DFT results

[PBEsol + harmonic transition-state theory on rescaled r²SCAN geometries and vibrations] cubic Pt in Fm-3m, No. 225, S hopping between interstitial positions, S2 atmosphere at 1 bar, treated as a dilute solid solution with no compound precipitation (remark: not checked against measurements; run without spin, though r2SCAN would give the crystal moments; the small cell strains the interstitial, raising its energy; the small cell strains the saddle, raising its energy): log10 of the permeability in atoms/(m s) (100 °C) = -21.4, log10 of the permeability in atoms/(m s) (400 °C) = -4.1, log10 of the permeability in atoms/(m s) (800 °C) = 4.0
[r²SCAN + harmonic transition-state theory] cubic TiC in Fm-3m, No. 225, P hopping between interstitial positions, ground state P on a C site with the C atom pushed out, 1 bar P2, dilute limit, no compound formation (remark: not checked against measurements; the lowest interstitial has a host atom off its site, which may take a high barrier to reach; in the undisturbed crystal it would dissolve less, bind to vacancies more strongly and perhaps move faster; a lower path may have been missed; reaching this path from the most stable site may cost more): log10 of the permeability in atoms/(m s) (100 °C) = -72.7, log10 of the permeability in atoms/(m s) (400 °C) = -32.4, log10 of the permeability in atoms/(m s) (800 °C) = -13.7
[r²SCAN+rVV10 + harmonic transition-state theory on rescaled r²SCAN geometries and vibrations] cubic Mo3Si in Pm-3n, No. 223, S hopping between interstitial positions, p(H2S) = p(H2) = 1 bar, assuming a dilute solution and no compound formation (remark: not checked against measurements): log10 of the permeability in atoms/(m s) (100 °C) = -63.3, log10 of the permeability in atoms/(m s) (400 °C) = -26.0, log10 of the permeability in atoms/(m s) (800 °C) = -8.7
[PBEsol + harmonic transition-state theory on rescaled r²SCAN geometries and vibrations] tetragonal TiAlN2 in I4_1/amd, No. 141, Cl hopping between interstitial positions, ground state Cl_N with the N atom pushed out, fast direction lying in (001), p(HCl) = p(H2) = 1 bar, infinite dilution, compound formation suppressed (remark: not checked against measurements; the small cell strains the interstitial, raising its energy; the small cell strains the saddle, raising its energy; a lower path may have been missed): log10 of the permeability in atoms/(m s) (100 °C) = -140.2, log10 of the permeability in atoms/(m s) (400 °C) = -70.4, log10 of the permeability in atoms/(m s) (800 °C) = -37.9
[RPBE + harmonic transition-state theory on rescaled r²SCAN geometries and vibrations] cubic IrAl in Pm-3m, No. 221, I hopping between interstitial positions, p(HI) = p(H2) = 1 bar, assuming a dilute solution and no compound formation (remark: not checked against measurements; the real crystal is probably full of vacancies, unlike this ideal one; the small cell strains the interstitial, raising its energy; the small cell strains the saddle, raising its energy): log10 of the permeability in atoms/(m s) (100 °C) = -174.7, log10 of the permeability in atoms/(m s) (400 °C) = -89.3, log10 of the permeability in atoms/(m s) (800 °C) = -49.6
[r²SCAN + harmonic transition-state theory] orthorhombic RhSi in Pnma, No. 62, I hopping between interstitial positions, parallel to [010], the direction of highest diffusivity, in 1 bar HI + 1 bar H2, treated as a dilute solid solution with no compound phases, at equilibrium I replaces one Si and pushes it off its site (remark: not checked against measurements; the lowest interstitial has a host atom off its site, which may take a high barrier to reach; the small cell strains the interstitial, raising its energy; the small cell strains the saddle, raising its energy; one saddle of the network is mostly a move of host atoms, with an assumed prefactor; a lower path may have been missed): log10 of the permeability in atoms/(m s) (100 °C) = -104.9, log10 of the permeability in atoms/(m s) (400 °C) = -50.9, log10 of the permeability in atoms/(m s) (800 °C) = -25.7
[r²SCAN+rVV10 + harmonic transition-state theory on rescaled r²SCAN geometries and vibrations] MoC in P-6m2, F migration by the interstitial mechanism, on the way F takes a site of C and pushes that atom out, in the fastest direction, along [001], under 1 bar of F2, as if the solution stayed dilute and no compound formed (remark: not checked against measurements): log10 of the permeability in atoms/(m s) (100 °C) = -44.8, log10 of the permeability in atoms/(m s) (400 °C) = -16.7, log10 of the permeability in atoms/(m s) (800 °C) = -3.6
[PBEsol + harmonic transition-state theory on rescaled r²SCAN geometries and vibrations] RuO2 in P42/mnm, F migration by the interstitial mechanism, in the fastest direction, along [001], under 1 bar each of HF and H2, as if the solution stayed dilute and no compound formed (remark: not checked against measurements; run without spin, though r2SCAN would give the crystal moments; one saddle of the network is mostly a move of host atoms, with an assumed prefactor; an unconverged hop may be higher; a lower path may have been missed): log10 of the permeability in atoms/(m s) (100 °C) = -44.7, log10 of the permeability in atoms/(m s) (400 °C) = -17.0, log10 of the permeability in atoms/(m s) (800 °C) = -4.1
[r²SCAN + harmonic transition-state theory] orthorhombic NiSi in Pnma, No. 62, I hopping between interstitial positions, I on the Si site with that atom kicked out in the ground state, along the fastest diffusion direction, [010], at 1 bar I2, assuming a dilute solution and no compound formation (remark: not checked against measurements; the lowest interstitial has a host atom off its site, which may take a high barrier to reach; the small cell strains the interstitial, raising its energy; the small cell strains the saddle, raising its energy; one saddle of the network is mostly a move of host atoms, with an assumed prefactor): log10 of the permeability in atoms/(m s) (100 °C) = -106.3, log10 of the permeability in atoms/(m s) (400 °C) = -51.3, log10 of the permeability in atoms/(m s) (800 °C) = -25.7
[r²SCAN+rVV10 + harmonic transition-state theory on rescaled r²SCAN geometries and vibrations] cubic CoSi2 in Fm-3m, No. 225, He hopping between interstitial positions, mechanism: He kicks out Co en route, gas: 1 bar He, dilute limit, no compound formed (remark: not checked against measurements; one saddle of the network is mostly a move of host atoms, with an assumed prefactor): log10 of the permeability in atoms/(m s) (100 °C) = -45.2, log10 of the permeability in atoms/(m s) (400 °C) = -17.8, log10 of the permeability in atoms/(m s) (800 °C) = -5.1
[PBEsol + harmonic transition-state theory on rescaled r²SCAN geometries and vibrations] WSi2 in I4/mmm, N migration by the interstitial mechanism, in the fastest direction, within the (001) plane, under 1 bar each of NH3 and H2, as if the solution stayed dilute and no compound formed (remark: not checked against measurements): log10 of the permeability in atoms/(m s) (100 °C) = -38.2, log10 of the permeability in atoms/(m s) (400 °C) = -10.9, log10 of the permeability in atoms/(m s) (800 °C) = 2.0
[PBEsol + harmonic transition-state theory on rescaled r²SCAN geometries and vibrations] hexagonal Re in P6_3/mmc, No. 194, O hopping between interstitial positions, H2O/H2 atmosphere with 1 bar of each gas, along the fastest direction [001], extrapolated from the dilute regime assuming no compound forms (remark: the same calculation in r2SCAN missed its lab check on diffusivities; reaching this path from the most stable site may cost more): log10 of the permeability in atoms/(m s) (100 °C) = -29.1, log10 of the permeability in atoms/(m s) (400 °C) = -7.2, log10 of the permeability in atoms/(m s) (800 °C) = 3.2
[r²SCAN + harmonic transition-state theory] hexagonal Ti5Si3 in P6_3/mcm, No. 193, S hopping between interstitial positions, direction of maximum diffusivity [001], in S2 at 1 bar, extrapolated from infinite dilution, compound phases not considered (remark: not checked against measurements; a lower path may have been missed; beyond the dilute limit, so only a formal value): log10 of the permeability in atoms/(m s) (100 °C) = 20.9, log10 of the permeability in atoms/(m s) (400 °C) = 19.0, log10 of the permeability in atoms/(m s) (800 °C) = 18.1
[r²SCAN + harmonic transition-state theory] hexagonal Ti2AlC in P6_3/mmc, No. 194, P hopping between interstitial positions, 1 bar P2 atmosphere, fastest transport direction, lying in the (001) plane, ideal dilute solution assumed, compound formation excluded (remark: not checked against measurements; beyond the dilute limit, so only a formal value): log10 of the permeability in atoms/(m s) (100 °C) = 30.9, log10 of the permeability in atoms/(m s) (400 °C) = 25.1, log10 of the permeability in atoms/(m s) (800 °C) = 22.4
[r²SCAN+rVV10 + harmonic transition-state theory on rescaled r²SCAN geometries and vibrations] cubic Pd in Fm-3m, No. 225, F hopping between interstitial positions, p(HF) = p(H2) = 1 bar, assuming a dilute solution and no compound formation (remark: not checked against measurements; run without spin, though r2SCAN would give the crystal moments): log10 of the permeability in atoms/(m s) (100 °C) = -35.7, log10 of the permeability in atoms/(m s) (400 °C) = -11.6, log10 of the permeability in atoms/(m s) (800 °C) = -0.3
[r²SCAN+rVV10 + harmonic transition-state theory on rescaled r²SCAN geometries and vibrations] trigonal Nb2N in P-31m, No. 162, Cl hopping between interstitial positions, ground state Cl_N with the N atom pushed out, fast direction lying in (001), p(HCl) = p(H2) = 1 bar, infinite dilution, compound formation suppressed (remark: not checked against measurements; the lowest interstitial has a host atom off its site, which may take a high barrier to reach; in the undisturbed crystal it would dissolve less, bind to vacancies more strongly and perhaps move faster; the small cell strains the saddle, raising its energy; reaching this path from the most stable site may cost more): log10 of the permeability in atoms/(m s) (100 °C) = -57.4, log10 of the permeability in atoms/(m s) (400 °C) = -24.6, log10 of the permeability in atoms/(m s) (800 °C) = -9.3